Q: What does BEEF-vdW on rescaled rev-vdW-DF2 geometries give for inward transport of oxygen atoms at the (111)-oriented iridium surface (the most weakly bound atom of an adsorbed layer of 10.3 O atoms/nm² (6 per cell), with the others left on the surface, from its most stable site on the surface to that up to 2.15 Å deep) (remark: not checked against measurements; the saddle leads to a state with a displaced host atom)?
A: The overall activation energy (no ZPE) is 2.16 eV.

Task: estimate the r2SCAN + T-matrix and Boltzmann transport result for an As_O center in zincite (zinc oxide) (neutral, 1 unpaired electron, 1e20 defects/cm³) (remark: this method missed its lab check; leaves out scattering by the defect's spin or reorientation).
Answer: mean inverse phonon lifetime at 1.5 THz from the defect mass difference alone 0.85 ns⁻¹, mean inverse phonon lifetime at 2 THz from the defect mass difference alone 3.4 ns⁻¹, mean inverse phonon lifetime at 3 THz from the defect mass difference alone 15 ns⁻¹ and mean inverse phonon lifetime at 4 THz from the defect mass difference alone 8.8 ns⁻¹

Q: What does ωB97M-V//ωB97X-D3(BJ) give for the gas-phase dissociative ionization e⁻ + BCl2(NHtBu) → BCl2⁺ + NHtBu + 2 e⁻ (remark: not checked against measurements)?
A: The reaction threshold energy from thermochemistry at 0 K is 12.85 eV.

Task: estimate the r2SCAN result for a Na_Hf center in baddeleyite-type hafnium oxide (net spin 0 μB at charge -1 and 1 μB at charge -2) (remark: one charge is never the lowest (negative U); one vibration describes it poorly; from an extrapolated curve; such values missed their lab check).
Answer: Huang–Rhys factor in charge state -1, starting from the geometry of charge state -2 38 and Huang–Rhys factor in charge state -2, starting from the geometry of charge state -1 84

Q: What does binary-encounter-Bethe (BEB) theory on Hartree-Fock orbitals with an ωB97M-V threshold give for gaseous TiH3 (name: titanium trihydride) (remark: not checked against measurements; Hartree-Fock's electronic state may differ from DFT's; may be too high, from the shift of the highest orbital)?
A: The electron-impact total ionization cross section (TICS) at 10 eV is 0.591 Å², the electron-impact total ionization cross section (TICS) at 12 eV is 1.59 Å², the electron-impact total ionization cross section (TICS) at 15 eV is 2.98 Å², the electron-impact total ionization cross section (TICS) at 20 eV is 4.69 Å², the electron-impact total ionization cross section (TICS) at 30 eV is 6.37 Å² and the electron-impact total ionization cross section (TICS) at 50 eV is 7.11 Å².

Q: What does r2SCAN-D4/SMD//B3LYP-D4 with no outer waters and a literature proton hydration energy give for the aqueous equilibrium [SnCl3(OH)(H2O)2] + Cl⁻ + H⁺ ⇌ [SnCl4(H2O)2] + H2O (remark: not checked against measurements, and ωB97M-V/SMD's mean absolute error on binding constants is 8.1 log units)?
A: The log_10 K (25 °C) is 6.7.

Task: estimate the HSE06-D3(BJ) on r2SCAN+rVV10 geometries result for a parallel bilayer of SnSe2 on HfSe2 in AbC CaB stacking (sites lettered from the bottom, anions in capitals, strained to a common lattice) (remark: not checked against measurements).
Answer: electrostatic potential jump from the vacuum below to the vacuum above 52.9 mV

Task: estimate the HSE06 result for an interstitially incorporated O₂ molecule in underdense amorphous InGaZnO₄ (density 5.53 g cm⁻³) (at a site beside a void where it rests at charge 0 as a triplet O2 molecule, with O bonded to no metal, and O bonded to Zn at 2.28 Å, Fermi level at the conduction band minimum, against O2 gas) (remark: a learned potential made the glass; not checked against measurements, and a related check on crystals missed; without dispersion; one site in one model).
Answer: formation energy in charge state 0 0.59 eV, formation energy in charge state -1 -0.20 eV and formation energy in charge state -2 -0.33 eV

Task: estimate the HSE06 result for w-AlN with 12.5% of the cation sites occupied by Mg and 12.5% by Hf (dopants filling adjacent c-planes in sequence) (stress-free, Al36Mg6Hf6N48 cell) (remark: the same calculation in r2SCAN+rVV10 missed its lab check).
Answer: kt² 6.1 %

Task: estimate the PBEsol on r2SCAN+rVV10 geometries result for substitutional Ta_Hf defect at the (010) 180° domain wall of Pca2_1 Hf₀.₅Zr₀.₅O₂ (with the tetragonal pattern kept and the polar layers in register, cations ordered in planes that alternate along c, charge +1, defect at (0, 0, 0) of the non-polar parent's cell, one defect per 53 Å² of wall, wall moving with oxygen staying in its cation tetrahedron) (remark: not checked against measurements).
Answer: domain-wall motion barrier without the defect, for the same wall area 0.127 eV

Q: What does ωB97M-V//ωB97X-D3(BJ) give for dissociative ionization of gaseous SiBr₂I into SiBrI + Br⁺ + 2 e⁻ by electron impact (remark: not checked against measurements)?
A: The reaction threshold energy from thermochemistry at 0 K is 13.77 eV.

Q: What does rev-vdW-DF2//r2SCAN+rVV10 give for the reaction [C6H5N]H* + Ru(EtCp)2 → [C6H5N]Ru(EtCp)* + EtCpH (Ru(EtCp)2 = bis(ethylcyclopentadienyl)ruthenium) at a full inhibitor layer of aniline (bound by aniline + OH* → C6H6N* + H2O; 2.7 per nm²), less one molecule per cell, on a-TiO₂ with a surface OH coverage of 4.1 per nm² (1.46 nm² cell) (remark: not checked against measurements; one patch of a glass that a learned potential made)?
A: The energy change of reaction from isolated reactants to adsorbed products is 0.42 eV.

Task: estimate the HISS result for the Au_Si–Hᵢ center in diamond cubic silicon [Fd3̄m] (net spin 1 μB at charge +1 and 2 μB at charge 0) (remark: the spin is unsure).
Answer: generalized coordinate change ΔQ, charge states +1/0 1.34 amu^½ Å and ΔR_max between charge states +1 and 0 0.08 angstrom

Q: What does r2SCAN-D4//ωB97X-D3(BJ) give for gaseous W(CO)(N2)⁻ (doublet, anion of: carbonyl(dinitrogen)tungsten)?
A: The Eel(quartet) − Eel(doublet) is 0.25 eV.

Task: estimate the rev-vdW-DF2//r2SCAN+rVV10 result for the reaction PH3(g) → PH2* + H* (dissociative adsorption) at the two atoms of one dimer (bare Si and bare Si) on clean Si₀.₇₅Ge₀.₂₅(001)-(2×1) surface of a layer commensurate with the silicon lattice (−1.0% in-plane strain) (2.36 nm² cell) (remark: not checked against measurements; one random arrangement of the alloy).
Answer: adsorption energy prior to reaction, negative for binding -1.22 eV and E(product) − E(separated reactants) -2.06 eV

Q: What does rev-vdW-DF2 give for Zn(C₂H₅)₂* on C₂H₅-precovered Mo(110), 3.6 C₂H₅ nm⁻² (1.12 nm² cell) (remark: this method missed its lab check on clean surfaces; the layer rearranges into a higher form than its reference, and a lower one may exist; an adsorbed state may be short-lived; it may split as it lands)?
A: The change in adsorption energy relative to the clean surface (positive = weaker binding) is 0.48 eV.